Simulation summary

aluminium trifluoride, F recoil, α-AlF3 structure, bonded to 2 Al, 176-atom cell at 0 K, kicked about 3° off the line of one of its bonds, towards that neighbour, 3° from pointing at a bonded neighbour, 124° from the c axis, on a line that passes 0.1 Å from the Al atom 1.8 Å ahead, one trajectory after a recoil of 56.3 eV
functional: r2SCAN molecular dynamics
remark: the pseudopotentials are a few % off in the closest collision
kinetic energy of the primary knock-on atom at 30.42 fs: 2.07 eV
kinetic energy of the primary knock-on atom at 45.33 fs: 0.93 eV
kinetic energy of the primary knock-on atom at 68.13 fs: 0.24 eV
kinetic energy of the primary knock-on atom at 102.16 fs: 1.23 eV
kinetic energy of the primary knock-on atom at 151.21 fs: 0.09 eV
kinetic energy of the primary knock-on atom at 227.48 fs: 0.15 eV

one Pb atom on free-standing monolayer InSe with one Se vacancy in the upper face, where it lands from below
functional: r2SCAN+rVV10
Hirshfeld atomic spin moment, Pb: 0.00 μB
net spin magnetization: 0.0 μB

ferroelectric o-phase (Pca21) Hf0.5Zr0.5O2 (001) layer between two grounded W (110) contacts, 8 cation planes thick, ordered alloy, bcc W strained to fit the film, abrupt single-domain model, polarization counted from cubic fluorite, with Ti in place of the metal of the electrode's first plane at its top interface, at the bottom electrode
functional: LDA on r2SCAN+rVV10 geometries
remark: the same calculation in r2SCAN+rVV10 missed its lab check; a band edge is near the Fermi level in r2SCAN+rVV10, so carriers may spill into the film; electrons in the film probably pin an interface's barrier; includes any change in the interface's bonding
change in the interfacial barrier EC − EF on ferroelectric switching (P away from minus toward the electrode): -0.62 eV

a-WO3, one He atom, at one cell's bottleneck, centred 4.13 Å from the nearest atom of the undisturbed glass, closest contact He to O 4.14 Å, at the transition state
functional: r2SCAN+rVV10
remark: a learned potential made the glass; its cells are open ones, with large voids; the barrier is only a lower bound for its path; a lower path may be missing; the top is approximate, as no saddle converged
Bader atomic charge Q(He): 0.00 e
greatest distance moved by any atom of the glass: 0.01 angstrom
strain energy stored in the glass: 0.00 eV